Within DFT-r2SCAN, Ge<sub>3</sub>AsO<sub>4</sub>F<sub>3</sub> [R3, No. 146] (at a pressure of 2 GPa) is found to have a calculated lowest direct band-gap energy E<sub>dir</sub> of 4.287 eV.

Within DFT-PBEsol, TiS [P-6m2] is found to have an average DOS within approximately ±0.2 eV of the Fermi level of 0.189 states/eV per atom, an avg. Fermi velocity v<sub>F</sub> of 2.224 10⁵ m/s, a G<sub>Hill</sub> of 112.2 GPa, a Young's modulus (Voigt–Reuss–Hill average) of 271.6 GPa, an elastic stiffness coefficient c<sub>11</sub> of 248.8 GPa and an elastic stiffness coefficient c<sub>12</sub> of 87.26 GPa.

ZrSnSi<sub>6</sub>C<sub>4</sub>Ge<sub>4</sub> [Amm2, No. 38] was studied in rSCAN, where its calculated bandgap energy equals 0.0 eV.

C3H3N7O3 [P-1] (+0.8% biaxial strain in the (100) plane) was studied in HSE06+D3, where its calculated lowest direct band-gap energy E<sub>dir</sub> equals 4.462 eV, its hole effective mass (harmonic mean over directions) equals 4.410 mₑ, its elastic strain energy equals -0.121 meV atom⁻¹ and its average in-plane stress (tensile positive) equals 0.210 GPa.

Within DFT-PBEsol, CoPtNi6Si8 [Pm] (-1% biaxial strain in the (001) plane) is found to have a volume of 12 Å^3/atom.

COS [R3m] (at 3 GPa) was studied in rev-vdW-DF2, where its volume equals 17 Å^3/atom.

Fe<sub>3</sub>GaN [Cmcm, No. 63] was studied in HSE12s (remark: doubtful: it relaxed to a cell whose proportions differ from the given one's by over 8%), where its magnetic moment equals 2.0 μB per atom.

Within DFT-r2SCAN, Zr<sub>3</sub>Nb<sub>3</sub>Ir<sub>2</sub> [Pmm2, No. 25] (same cell size and shape as Ti<sub>3</sub>Nb<sub>3</sub>Ir<sub>2</sub>) is found to have a θ<sub>D</sub> from the mean sound velocity of 365.4 K.